Calculated properties

Within GLLB-SC, monoclinic PbGeBr2I2 (P2/m) (remark: doubtful) is found to have a harmonic mean of the directional hole effective masses of 0.580 m₀.
Within DFT (PBE), orthorhombic Al4Ta3NbO16 (Immm) is found to have a harmonic mean of the directional hole effective masses of 1.647 m₀.
Within DFT (LDA), monoclinic GaAl3Sb2As2 (Pm) is found to have a harmonic mean of the directional hole effective masses of 0.172 m₀, a Voigt–Reuss–Hill shear modulus of 36.26 GPa, a polycrystalline Young's modulus (Hill) of 91.52 GPa, a highest Γ-point phonon frequency of the simulation cell of 355.2 cm-1, a polycrystalline Poisson's ratio ν (Hill average) of 0.262 and a theoretical Vickers hardness (Hv, empirical model) of 5.475 GPa.
Ba2HfZrSO5 (Imma) was studied in DFT (PBE), where its harmonic mean of the directional hole effective masses equals 0.940 m₀ and its mixing energy relative to Ba2HfZrO6 and Ba2HfZrS6 in the P4/mmm structure equals 53.04 meV per atom.
Within PBE+D3(BJ), a free-standing 2D crystal of rhombohedral MgGeBr6 (R3) (1 layer) (remark: doubtful) is found to have a harmonic mean of the directional hole effective masses of 0.962 m₀.
tetragonal Ba2MoWO8 (I-4) was studied in WC (remark: doubtful), where its harmonic mean of the directional hole effective masses equals 3.528 m₀.
monoclinic ordered InSe0.5S0.5 (Pm) was studied in PBE+D3, where its harmonic mean of the directional hole effective masses equals 0.206 m₀.
Within SCAN, orthorhombic TiSnGe4Si2O16 (Pmm2) is found to have a harmonic mean of the directional hole effective masses of 1.392 m₀.
monoclinic Cd6Te3S2Se (Cm) was studied in GLLB-SC, where its harmonic mean of the directional hole effective masses equals 0.287 m₀.
AgBi2S3Br (P21/m) was studied in PBE+D3(BJ), where its harmonic mean of the directional hole effective masses equals 0.578 m₀.
Within PBE+D3(BJ), a sheet of beta-GaSe (P63/mmc) (1 layer) is found to have a harmonic mean of the directional hole effective masses of 3.019 m₀.
Within DFT (PBEsol), rhombohedral InAlO3 (R-3c) is found to have a harmonic mean of the directional hole effective masses of 1.673 m₀.
Within PBEsol+D3(BJ), monoclinic Sb3AsO6 (P21) is found to have a harmonic mean of the directional hole effective masses of 1.392 m₀.
Within PBE+D3, Cd3F2Cl4 (I4/mmm) is found to have a harmonic mean of the directional hole effective masses of 0.864 m₀.
Within AM05, trigonal In3Al2GaN6 (P31m) is found to have a harmonic mean of the directional hole effective masses of 0.361 m₀.
Within optB88-vdW, trigonal GaAlB2N4 (P3m1) is found to have a harmonic mean of the directional hole effective masses of 0.808 m₀.